Simulation summary

According to PBE, AlGaScInO$_{6}$ in Cm, No. 8 has a formation enthalpy of -2.48 eV per atom. At the optB88-vdW level, sodium lithium copper selenide (NaLiCu$_{2}$Se$_{2}$) in P4mm, No. 99 shows a formation enthalpy of -0.67 eV per atom.